GdCoNi4 (Cmmm)
functional: WC
remark: doubtful: it includes the strain energy of another functional's geometry
energy of mixing ΔE_mix (reference states: GdNi5 and GdCo5, both in space group P6/mmm): 11.05 meV per atom